Calculations on InSnBi (space group F-43m) with PET-OMat-S (machine-learned potential) yield a speed of sound (longitudinal, polycrystalline) of 2.765 km/s, a transverse elastic wave velocity in the polycrystal of 1.167 km/s and a θ_D from elastic constants of 120.2 K.
Calculations on BaScGeF (space group P4/nmm) (in the BaAlGeF lattice) with DFT-LDA yield a density of states within about 0.2 eV of the Fermi energy of 0.495 states/eV per atom.
With HSE12s, we obtain for Sc3Se2S (space group Immm) a lowest zone-center optical phonon frequency (negative if imaginary) of 96.23 cm-1.
Calculations on InAl2AsSb2 (space group P3m1) (in the InGa2AsSb2 lattice) with HSE yield a calculated minimum direct band gap of 0.422 eV.